formula  symmetry  system  theory  remark  result
2H-AlN  -  Ge on the N site, most favourable atomic arrangement for each defect charge  r2SCAN  not checked against measurements  relaxation volume of the defect with charge 0 18.6 Å^3; slope of the defect formation energy versus biaxial strain in the (001) plane (tensile positive) for charge state 0 -344 meV/%; minimum ∂E_form/∂ε over orientations, uniaxial tension along [100] with lateral relaxation, charge state 0 -162 meV/%; maximum ∂E_form/∂ε over orientations, uniaxial tension along [100] with lateral relaxation, charge state 0 -103 meV/%
monoclinic (P21/c) ZrO2 where Gd occupies 12.5% of the cation sites and F occupies 6.25% of the anion sites  -  unstressed, disorder represented by a single Zr28Gd4O60F4 quasirandom cell  r2SCAN+rVV10  not checked against measurements  minimum pseudocubic lattice parameter 5.201 angstrom; intermediate pseudocubic lattice constant 5.257 angstrom; long-axis lattice parameter of the pseudocubic cell 5.350 angstrom
SiGe (F-43m) with a substitutional lead concentration of 1.5×10²¹ cm⁻³ (6.25% of the silicon sublattice)  -  ordered alloy, neutral dopants in a periodic supercell, undoped r2SCAN lattice parameters, without SOC  LAK on r2SCAN geometries  not checked against measurements  folding-corrected conduction band slope dE/dk relative to the undoped band's, at the energy one electron per dopant would fill up to 1.01; Bloch character of the unfolded conduction band at the filling level for one electron per dopant atom 93 %; Pb-derived fraction of the conduction band (CB) at the nominal Fermi level for one electron per impurity 4.6 %; CB weight on replaced host atom (undoped, at E_F for n = N_dopant) 3.0 %
bare α-quartz SiO2(0001), closed by siloxane bridges  -  band of the rock of CH3 bonded to C (mixed with the rock of CH2 bonded to C and N; the 4th highest in wavenumber of 4 such; 2 modes per cell) at the reacting site after the step Hf(NEtMe)4 → Hf(NEtMe)3* + NEtMe*, lateral cell size 1.4 nm²  r2SCAN+rVV10  the product may have lower forms  relative contribution of the named vibration to the band 46 %
amorphous 10:1:1 indium-gallium-zinc oxide  -  O atom (bonded to 4 In; to 3 In without the defect; 2.67 Å from the defect) at an O vacancy holding two H (charge 0; as two H on metals; the missing O was bonded to 4 In; nearest metals In at 2.1 Å, In at 2.2 Å, In at 2.3 Å, In at 2.3 Å and In at 3.4 Å)  LAK on r2SCAN geometries  such values missed their lab check; a learned potential made the glass  ¹⁷O quadrupolar coupling constant C_Q 2.45 MHz
gas-phase dissociative electron attachment e⁻ + i-C4H10 → iPr⁻ + CH3  -  parent molecule: isobutane  CCSD(T)//ωB97X-D3(BJ)  not checked against measurements  thermochemical threshold at 0 K 3.93 eV
Ge(100)-(2×1) with coadsorbed OH and H (one pair per dimer, all OH along one edge of the dimer row)  -  band of the Ge-O stretch of OH bonded to Ge (2 modes per cell) at the reacting site before the step O-H* + Hf(NEtMe)4 → O-Hf(NEtMe)3* + HNEtMe, lateral cell size 1.3 nm²  r2SCAN+rVV10  not checked against measurements; this method's intensities are noisy on Si and Ge, and weak ones by twofold or more  integrated IR absorption intensity per cell, polarised along the surface normal 58 km/mol
Al(N(CH3)2)Br2(ad) → AlBr2(ad) + N(CH3)2(ad) on γ-TiAl(110) (Al termination)  -  -  RPBE//rev-vdW-DF2  -  forward activation barrier from the adsorbed reactant 0.79 eV; apparent activation energy relative to the gas-phase reactant -0.56 eV
the reaction CNH* → NH* + C* on Sc/Si-terminated ScSi(010) (axes c < a < b)  -  -  harmonic transition-state theory on optB88-vdW//rev-vdW-DF2  the same calculation in rev-vdW-DF2 missed its lab check on barriers; the program warned about an electronic state  log10 k_f(200 °C) in s⁻¹ 2.1; log10 k_f(300 °C) in s⁻¹ 4.0; log10 k_f(400 °C) in s⁻¹ 5.4; log10 of the reverse rate coefficient in s⁻¹ per surface site at 300 °C, for unit coverages of the reacting species 7.3
bare alpha-Al2O3 (0001)  -  adsorbed product of the step MoF6 → MoF5* + F*, surface coverage 0.73 nm⁻²  r2SCAN on r2SCAN+rVV10 geometries  the product may have lower forms  change in the vacuum energy level from the adsorbate-free to the adsorbate-covered surface 1.04 eV
N2H4 adsorbate on Ru(0001) precovered with acetylacetonate (acac) at an areal density of 2.5 nm⁻²  -  1.59 nm² cell, acac: acetylacetonate  rev-vdW-DF2  this method missed its lab check on clean surfaces  adsorption energy (negative values indicate binding) -2.28 eV
bare RuAl(110)  -  Mo atom (bonded to 6 F, and to Ru of the surface) of intact adsorbed MoF6, coverage 1.00 per nm²  r2SCAN on r2SCAN+rVV10 geometries  partly dissociated, with a bond stretched by over 18%; at best metastable, as a reacted form is lower  ground-state Bader charge of Mo 2.16 e; Bader charge on core-ionised Mo, counting the hole's positive charge 1.76 e; increase in the adsorbate's Bader electron population with the core hole (an overestimate of the charge transfer) 1.27
gamma-MoC  P-6m2  -  rev-vdW-DF2  -  atomic volume 10.3 Å³ per atom
wurtzite GaN  P63mc  As–B complex (As_{N}–B_{Ga}), most favourable atomic arrangement for each defect charge  HSE06  not checked against measurements  relaxation volume (charge state +1, electron reservoir at the VBM) 5.0 Å^3; relaxation volume (charge state +1, electron reservoir at the CBM) 11.1 Å^3; dE_f/dε_∥ ((001) biaxial strain, tension positive, charge state +1, E_F = E_VBM) -111 meV/%; strain sensitivity of the defect formation energy under [100] uniaxial tensile stress, signed minimum over orientations (q = +1, Fermi level at VBM) -46 meV/%; strain coefficient of the formation energy (tension positive) for uniaxial loading along [100] with free lateral relaxation, most positive over orientations, charge +1, Fermi level at E_V -22 meV/%
non-crystalline InGaZnO4 carrying 6.9 OH per nm² of surface  -  O atom (bonded to H and C, and to Ga of the surface; donating an H bond to O) of intact adsorbed EtOH, surface coverage 0.86 nm⁻²  PBEsol ΔSCF on r2SCAN+rVV10 geometries  not checked against measurements; one small patch, and a learned potential made the glass; the surface is metastable, as it has a lower form  core-level O 1s binding-energy shift (relative to O bonded to H and C in gaseous EtOH) -1.37 eV
amorphous Si3N4 with 4.3 NH2 and 4.3 NH per nm²  -  inhibitor layer of benzenethiol (bound by PhSH + NH2* → C6H5S* + NH3), 1.16 nm² cell, 0.9 molecules per nm²  r2SCAN+rVV10  one patch of a glass that a learned potential made; the slab has a lower form; this layer may not form  van der Waals surface coverage 0.32; maximum pinhole diameter 8.1 angstrom; average elevation of the molecules' outermost atoms above the surface 3.1 angstrom
clean (110) surface of tungsten  -  reaction [C5H4N]* + MoO2Cl2 → Cl* + [C5H4N]MoO2Cl* at a full inhibitor layer of pyridine (bound by pyridine → C5H4N* + ½ H2; 4.7 per nm²), less one molecule per cell,, at a gas pressure of 10 Pa, in a 1.48 nm² simulation cell  transition-state theory on optB88-vdW//r2SCAN+rVV10  not checked against measurements; from a constrained structure, not a true saddle; with estimated vibrations  log10(k/s⁻¹) from the adsorbed state at 400 °C 12.0
Zn adatom on a free-standing 1H-MoSe2 monolayer with a V_Se2 column vacancy (top and bottom Se of the same column missing)  -  -  HSE06+rVV10 on r2SCAN+rVV10 geometries  not checked against measurements; assumes that the spin changes freely  barrier to cross the sheet from its landing position 1.83 eV
the sixth intermediate in the aqueous cleavage of the Si-N bond of Si(CH3)(NH2)2-NHSiH3 (a cluster model of SiCN) by HF  -  3 further explicit waters, etchant at 1 mol/L, associative path; at this point: adduct  ωB97M-V/SMD//B3LYP-D4  -  Si–N(leaving group) Wiberg bond index 0.38; IAO charge on the central Si atom 1.68 e; leaving-nitrogen IAO charge -0.92 e
NH3 on clean IrO2(110)  -  coverage 0.83 × 10¹⁴ cm⁻², molecular state  rev-vdW-DF2  the same calculation in r2SCAN+rVV10 missed its lab check; the thin slab distorts  E_ads (negative for stable adsorption) -2.46 eV
gas-phase dissociative ionization e⁻ + Ir(MeCp)(C2H4)2 → Ir(MeCp)(C2H4)⁺ + C2H4 + 2 e⁻  -  -  ωB97M-V//ωB97X-D3(BJ)  not checked against measurements  thermochemical threshold at 0 K 8.75 eV
amorphous hydrogenated silicon carbonitride (a-SiCN:H) containing 21 at.% hydrogen (Si46N32C26H28 model)  -  reaction Si-N + H2O → Si-OH + H-N of one molecule with one Si-N bond, one representative 1.79 Å bond, attacked Si coordinated by 3 N and 1 C, leaving N by 3 Si at 116° and 120° to that bond  transition-state theory on r2SCAN+rVV10  not checked against measurements; the glass is a bond-switching model; this glass's gap and easiest reactions may be those of defects; may be several orders of magnitude too high; the attacked bond doesn't fully break; a higher saddle may lie on the way; no tunnelling or back reaction  log10 rate coefficient (s⁻¹, molecule already at the bond, 25 °C) -19.6; log₁₀ k_eff (effective rate per bond in s⁻¹, equilibrium with 1 bar gas, 25 °C) -19.6
non-crystalline HfO2 with 6.7 surface OH groups per square nanometer  -  MoO2Cl2 adsorbed on a full inhibitor layer of aniline (bound by aniline + OH* → C6H6N* + H2O; 4.2 per nm²), less one molecule per cell,, at a gas pressure of 10 Pa, in a 1.19 nm² simulation cell  transition-state theory on r2SCAN+rVV10  not checked against measurements; one patch of a glass that a learned potential made; the adsorbed precursor has a lower state, perhaps behind a barrier; with estimated vibrations  log10 of the equilibrium site occupancy (fraction of sites) by the intact molecule at 400 °C, neglecting reactions -4.6
180° DW on (110) in tetragonal PbTiO3  -  -2% epitaxial strain, polar axis along the film normal  HSE06 on r2SCAN+rVV10 geometries  not checked against measurements  calculated electronic band gap (of a single domain, on the supercell's k-mesh) 2.98 eV; calculated electronic band gap (with the walls, on the supercell's k-mesh) 2.98 eV; valence band edge relative to the single-domain value -0.05 eV; conduction band edge energy referenced to the single-domain conduction band edge -0.04 eV